{"compound": "Al2MgO6Sn", "space_group": "P-3m1", "system": "external pressure of 1.5 GPa", "method": "r2SCAN+D3(BJ)", "atomic volume [A^3/atom]": 10.8}
{"compound": "V2MoSi", "space_group": "Ama2", "method": "SCAN", "remark": "doubtful: it includes the strain energy of another functional's geometry", "E_form [eV per atom]": -0.50}
{"compound": "Lu2NbO7Sc", "space_group": "Cm", "method": "MACE-MPA-0 (machine-learned potential)", "remark": "without LO-TO splitting", "highest Γ-point phonon frequency [cm⁻¹]": 849}
{"compound": "AlO6Pb2Ta", "space_group": "Fm-3m", "method": "GGA-PBEsol", "remark": "without LO-TO splitting", "highest Γ-point phonon frequency [cm⁻¹]": 826}
{"compound": "Au2InSb", "space_group": "P4/mmm", "system": "+1% strain along [100], no Poisson relaxation", "method": "GGA-PBEsol", "mean density of states in a window of roughly ±0.2 eV centred on EF [states/eV per atom]": 0.399, "mean Fermi velocity ⟨vF⟩ [10⁵ m/s]": 10.58, "strain energy [meV/atom]": 0.877, "stress along the uniaxial loading direction (positive for tension) [GPa]": 1.164}
{"compound": "AsCu3S4", "space_group": "P-43m", "method": "revTPSS", "E_form [eV per atom]": 0.10, "observed": "AsCu3S4 (enargite, Pmn21): formation enthalpy = -179 kJ/mol, or -0.2319 eV/atom (298.15 K)"}
{"compound": "AsCuN2", "space_group": "Fdd2", "system": "I-42d site ordering", "method": "GGA-PBEsol", "R at 589 nm [%]": 32.55, "n(589 nm)": 3.098, "imaginary refractive index (589 nm)": 1.256, "n(193 nm)": 2.269, "imaginary refractive index (193 nm)": 1.329}
{"compound": "Ir3La2PdSi4", "space_group": "P-4m2", "method": "r²SCAN", "C33 [GPa]": 238.7, "C44 [GPa]": 76.72, "Poisson's ratio (Voigt–Reuss–Hill average)": 0.369, "speed of sound (longitudinal, polycrystalline) [km/s]": 4.752, "polycrystalline transverse sound velocity [km/s]": 2.167, "elastic-constant Debye temperature TD [K]": 278.4}
{"compound": "TiPtSn", "space_group": "P63/mmc", "method": "HSE", "remark": "doubtful: it includes the strain energy of another functional's geometry", "E_form [eV per atom]": -0.73}
{"compound": "C4MoW2Zr", "space_group": "P2/m", "method": "PET-OMAD-S (machine-learned potential)", "atomic volume [A^3/atom]": 10.7}
{"compound": "In3AlP3As", "space_group": "P3m1", "system": "-2.25% biaxial strain in the (0001) plane", "method": "r²SCAN", "theoretical smallest direct gap [eV]": 0.992}
{"compound": "Cu2NiSn", "space_group": "P4/mmm", "system": "-3% uniaxial strain along [110]", "method": "rMS-RPBEl", "mean density of states in a window of roughly ±0.2 eV centred on EF [states/eV per atom]": 0.416, "mean Fermi velocity ⟨vF⟩ [10⁵ m/s]": 7.370, "stress along the uniaxial loading direction (positive for tension) [GPa]": -6.753}